First-principles data

Task: estimate the DFT-PBEsol result for intermetallic IrCo4Ni2 (R3m, #160) (-3% biaxial strain in the (0001) plane).
Answer: calculated bandgap 0.00 eV

Q: What does HSE06@PBE give for the magnesium tin oxide MgSn5O6 (P4mm, #99) (+1% biaxial strain in the (001) plane)?
A: The calculated bandgap is 1.08 eV.